{"compound": "polar orthorhombic (Pca21) HfO₂ with Y on 6.25% of the cation sites and compensating vacancies on 1.56% of the O sites", "system": "(001) film at -1% biaxial strain, one quasi-random Hf30Y2O63 cell, uniform polarization reversal through the tetragonal structure", "method": "DFT (PBEsol)", "remark": "not checked against measurements", "ferroelectric switching barrier [meV per formula unit]": 64.0, "energy offset of the reversed-polarization state from the starting state, without dopant migration [meV per formula unit]": 17.1, "half the switched polarization along c [μC/cm²]": 52.2}
{"compound": "rutile GeO2 (P42/mnm) with Si on 2.08% of the Ge sites (7.5×10²⁰ cm⁻³)", "system": "periodic array of neutral dopants, at the undoped r2SCAN lattice, no spin-orbit coupling", "method": "TASK on r2SCAN geometries", "remark": "not checked against measurements", "v_doped/v_undoped (conduction band velocity, supercell folding corrected, at the filling level for one electron per dopant)": 0.99, "conduction-band spectral weight after unfolding, at the energy one electron per impurity atom would reach [%]": 99, "Si contribution to the conduction band at the energy reached by filling it with one electron per dopant [%]": 0.3, "wavefunction weight of the undoped conduction band on the replaced atom, at the nominal Fermi level for one electron per impurity atom [%]": 1.2}
{"compound": "OH/H-terminated Si(100)-(2×1) (one of each per dimer, all OH on the same side of the dimer row)", "system": "reacted C2H2 (inserted into a surface Si-Si bond), coverage 0.85 per nm²", "method": "r2SCAN on r2SCAN+rVV10 geometries", "remark": "the surface is metastable, as it has a lower form; other products may be lower", "E_vac(with adsorbate) − E_vac(without adsorbate) [eV]": -0.18}
{"compound": "clean (101̄0)-oriented AlN surface", "system": "C atom (in C2H6N; bonded to 3 H and N; C-N 1.46 Å) of reacted Sn(NMe2)4 (split into C4H12N2Sn (on Al and N), C2H6N (on Al and N) and C2H6N (on Al)), coverage 0.59 per nm²", "method": "PBEsol ΔSCF on r2SCAN+rVV10 geometries", "remark": "its lab check passed, but had no case like this; other products may be lower", "EB(C 1s) (adsorbate-free surface E_vac = 0, calibrated to one experimental line) [eV]": 290.07}
{"compound": "baddeleyite-type hafnium dioxide", "system": "complex of Li in an interstitial position and a Ti-on-Hf substitution (Liᵢ–Ti_Hf), net spin 0 μB at charge +1 and 1 μB at charge 0", "method": "DD-r2SCAN", "mass-weighted structural difference ΔQ = (Σ mi ΔR_i²)^½ between charge states +1 and 0 [amu^½ Å]": 2.33, "maximum displacement of any atom between the q = +1 and q = 0 geometries [Å]": 0.15}
{"compound": "3C-SiC (space group F-43m) doped with 3.0×10²¹ cm⁻³ Cd occupying 6.25% of the Si sites", "system": "periodic array of neutral dopants, at the undoped r2SCAN lattice, no spin-orbit coupling", "method": "DFT (r2SCAN)", "remark": "not checked against measurements; its carriers are neither clearly free nor bound; the valence band edge is ill-defined", "theoretical band-centre energy of the second-lowest minority-spin gap-state band, referenced to the VBM [eV]": 0.66, "theoretical second-lowest minority-spin in-gap impurity band bottom relative to the VBM [eV]": 0.49, "theoretical E_max of the second-lowest minority-spin gap-state band above the VB edge [eV]": 0.85, "electron occupancy of the next-to-lowest minority-spin impurity band in the gap [%]": 5, "cadmium fraction of the 2nd-lowest minority-spin impurity band in the gap [%]": 18, "projected weight on the cadmium dopant's neighbours of the second-lowest minority-spin impurity band in the band gap [%]": 40}
{"compound": "cubic indium(III) phosphide", "space_group": "F4̄3m", "system": "complex of a P antisite on the In site and a C-on-P substitution (P_In–C_P), charge +1, C3v symmetry, local vibrational mode: the highest of 8 found about its light atoms, mainly a stretch of P-C", "method": "RPBE at r2SCAN's lattice", "remark": "further local modes may be missing", "harmonic mode frequency ω (64-site supercell, Brillouin zone sampled at one point) [cm⁻¹]": 661}
{"compound": "amorphous gallium-zinc oxide (5:1 Ga:Zn)", "system": "Zn atom (bonded to 4 O; 3.07 Å from the defect) at interstitial H (charge +1; as a hydroxyl; nearest metals Ga at 2.3 Å, Zn at 2.3 Å, Ga at 2.6 Å, Ga at 2.7 Å and Ga at 2.8 Å)", "method": "LAK on r2SCAN geometries", "remark": "such values missed their lab check; a learned potential made the glass; includes a lasting rearrangement of the glass", "⁶⁷Zn NQCC (C_Q) [MHz]": 20.8}